Simulation summary

LaBa$_5$ [P4/mmm] | GGA-PBEsol | highest zone-center phonon frequency of the computed cell 81.50 cm^-1
KCsClI [R3m] | GGA-PBEsol | highest zone-center phonon frequency of the computed cell 118.9 cm^-1